Simulation summary

Formula & Space group & Case & Theory & Surface energy [J/m²] \\
\hline
orthorhombic Sr$_{2}$CaAs$_{2}$ & Ibam, #72 & (011) face & r²SCAN+rVV10 & 0.77 \\
tetragonal LiY$_{3}$Te$_{4}$ & I4/mmm, #139 & (100) face & r²SCAN+rVV10 & 0.54 \\
CuZn3InS5 & P1 & (01-2) surface & DFT (r2SCAN) & 0.48 \\
tetragonal SrPd$_{4}$Si$_{2}$ & P4$_{2}$/mnm, #136 & (100) face & DFT (r2SCAN) & 1.09 \\